[r²SCAN] ScTi₄N₆(1 3 0) surface (Cmcm): work function φ = 3.2 eV
[revTPSS] Nb₅Re₃ (Im3̄m): atomic volume = 16 A^3/atom
[r²SCAN] W2Be3Si (P63/mmc), (11-20) surface: surface energy σ = 2.6 J m-2
[r²SCAN] TaIr2 (Pnma): atomic volume = 15 A^3/atom
[r²SCAN] Pt₂SbTe₃ (C2/m): magnetic moment per atom = 0.0 Bohr magnetons per atom
[DD-r2SCANH with spin-orbit coupling] WMoO₆ (Pmn2₁): calculated band gap = 3.2 eV
[HSE] CaAl₂Te₄ (I422): calculated band gap = 2.1 eV
[r²SCAN] NbFeRuAl (F-43m): bulk modulus K = 235 GPa
[HSE] AlOF (Pnma): calculated band gap = 7.5 eV
[r²SCAN] YbGa₇Al₇SiAs₁₆(1 0 0) surface (C2): surface energy σ = 0.7 J m-2
[r2SCAN+rVV10] CdZn₂Se₃(3 3 1̄) surface (Cc): surface energy σ = 0.5 J m-2
[r²SCAN] CuAsF6 (C2/m), (10-2) surface: surface energy σ = 0.1 J m-2
[LDA] La2TbAu2As4 (C2/m): atomic volume = 23 A^3/atom
[r2SCAN+U] TaMoO₅ (C2/c): shear modulus = 92 GPa, Young's modulus = 240 GPa
[r²SCAN] TiPt₂Cd (Pmma): atomic volume = 16 A^3/atom
[r²SCAN] LiZnSnSbO6 (R3): optical dielectric constant calculated with r2SCAN = 4.05
[r²SCAN] Li₃InV₂O₈ (R3): shear modulus = 20 GPa, Young's modulus = 54 GPa
[r2SCAN+rVV10] Fr₂Au(011̄3) surface (P3̄m1): work function φ = 1.8 eV
[HSE] Tb19As7Se18 (Cm) (remark: 4f levels left out): calculated band gap = 0.8 eV
[HSE] CuAt (F4̄3m): calculated band gap = 1.4 eV
[r²SCAN] La₄CoNi₁₆Ru₃ (P6̄): shear modulus = 52 GPa, Young's modulus = 138 GPa
[r2SCAN+rVV10] KCuIn2S4 (R3m), (10-11) surface (remark: perhaps lowered by a distortion): surface energy σ = 0.5 J m-2
[r2SCAN+rVV10] NiGeO₄(1 0 0) surface (Pnma): ionisation energy I at the semilocal level = 8.28 eV, E_vac − E_CBM (semilocal DFT) = 7.25 eV
[r²SCAN] CsZr₆C₄Sb₃ (R3̄m) (remark: the magnetic order is undecided): maximum local moment m_max = 0.08 μB, volume magnetization μ_0M = 0.04 T, absolute value of the spin polarization at E_F = 21 %